Calculated properties

Calculations on a two-dimensional (2D) nanosheet of rhombohedral InGaS2 (#160) (layer number N = 1) with r2SCAN+D3(BJ) yield a directionally averaged hole effective mass (harmonic mean) of 3.503 m_0.
Calculations on the Pb_Ag defect (site 3 of 3) in trigonal AgCuAl3 (#156) (on 1 of 9 sublattice sites) with DFT-PBEsol yield a mean dopant–neighbour distance over the 11 closest atoms of 3.115 Å and a per-atom volume change ΔV/V_0 of 2.565 %.
With DFT-PBEsol, we obtain for orthorhombic NaO4Cl a calculated bandgap energy of 5.60 eV.
Calculations on the (11-20) surface of NbP (P-6m2) (6.6 Å film) with SevenNet-l3i5 (machine-learned potential) yield a surface formation energy of 2.11 J/m².
With DFT (r2SCAN), we obtain for the hexagonal AlCu(11-20) surface (#187) (film 5.5 angstroms in thickness) (remark: doubtful) a vacuum work function of 4.17 eV.
Calculations on the Au_Cd defect in monoclinic MgCdZnO3 (#11) (on 1 of 4 sublattice sites) with mBJ yield a calculated largest spacing between adjacent energy levels near the Fermi level of 1.212 eV and a calculated HOMO-LUMO gap of 0.000 eV.
Calculations on the orthorhombic TiMo(100) surface (#65) (film 10.9 angstroms in thickness) with DFT (LDA) yield a surface formation energy of 2.87 J/m².
With hybrid DFT (HSE06), we obtain for the phenacite-type Ge3N4(0001) surface (film 6.2 angstroms in thickness) a calculated smallest valence-to-conduction band gap at the same k-point of 2.163 eV.
Calculations on the V_Br^{×} defect in a sheet of HfNBr (24-atom simulation cell) with PW91 (remark: doubtful: the moment doesn't fit the electron count, so bands are partly filled on this k-mesh) yield a total spin magnetic moment of the cell of 0.785 μB and a largest local magnetic moment (spin contribution) of 0.250 μB.
With DFT-PBEsol, we obtain for B3 BeS an average high-frequency dielectric constant of 5.393, an isotropically averaged refractive index n(λ → ∞) of 2.322 and a linear birefringence (e-ray index minus o-ray index) of 0.000.
Calculations on the monoclinic MgZnO2(010) surface (#8) (film 8.2 angstroms in thickness) with DFT (LDA) (remark: doubtful: it includes the strain energy of another functional's geometry) yield a surface formation energy of 1.45 J/m².
With DFT-PBEsol, we obtain for the trigonal FeCo2Si6(10-10) surface (#164) (film 9.8 angstroms in thickness) (remark: doubtful) an average nearest-neighbor distance of 2.269 Å, a film thickness t from the outermost nuclear positions of 8.646 Å and a minimum nearest-neighbour distance of 2.234 Å.